DFT results

At the GGA-PBE level, a (11-20)-oriented surface of Al3CuTi [No. 156] (8.3 Å film) shows a work function of 3.9 eV.
At the GGA-PBEsol level, the neutral titanium vacancy in a sheet of S2Ti (48-atom cell) shows a work function of 6.3 eV.